Compound  Symmetry  experimental value  Theory  ΔEf [eV atom⁻¹]
Zr2Ni2AlSb  I-42d  -  r2SCAN+rVV10  -0.77
divanadium carbide  No. 162  V2C (phase not stated): formation enthalpy = -147.5 kJ/mol (298 K)  r2SCAN+SOC  -0.60